At the PBEsol level, rhombohedral RbKNb2O6 (R3m) shows a lowest optical phonon at the zone centre (negative if imaginary) of 149.1 cm⁻¹, a mean electronic relative permittivity of 5.441, a long-wavelength refractive index (mean over directions) of 2.333 and a birefringence (extraordinary less ordinary index) of -0.108.
At the PET-OMAD-S (machine-learned potential) level, V2MoRu (P4/mmm) shows a volume of 13.5 Å³/atom.
At the HSE06 level, Ba3Bi2 (R-3) (remark: doubtful: it includes the strain energy of another functional's geometry) shows a formation energy of -1.13 eV/atom.
At the PET-OMat-S (machine-learned potential) level, TiCuAl2 (R3m) shows a volume of 15.1 Å³/atom.